## P at the Σ9 (221)[1-10] symmetric tilt grain boundary in fcc Ir, interstitial, 1.13 solute atoms per nm²
r²SCAN results
shortest phosphorus-iridium distance: 2.21 angstrom
net atomic charge of the P solute from Bader analysis: 0.34 e
change in grain boundary normal expansion with respect to the clean boundary: 0.11 angstrom